Computed values

Calculations on a surface O atom (bonded to Si, and to Mo of the adsorbate; level with the adsorbate-free surface's top heavy atom) beside the adsorbed product of the step O-MoOCl3* + H → O-MoOCl2* + HCl (earlier: MoOCl4 binds at O-H and loses Cl as HCl) on hydroxylated α-cristobalite SiO2(101) (single silanols, 4.9 OH/nm²) (adsorbed at an areal density of 0.61/nm²) with r²SCAN ΔSCF on r²SCAN+rVV10 geometries (remark: its lab check passed, but had no case like this; the product may have lower forms) yield a binding energy Eb of the oxygen 1s level with respect to the vacuum level of the surface without adsorbates (calibrated to one measured line) of 536.99 eV, an O 1s CLS relative to the substrate component of -0.98 eV, an initial-state component of the O 1s binding energy shift with respect to the substrate line of -0.15 eV and a ΔBE_final(O 1s) vs. substrate peak of -0.83 eV.